{"compound": "F6K2NaV", "space_group": "R-3m", "method": "r²SCAN+U", "paramagnetic Curie temperature θp [K]": -0.037}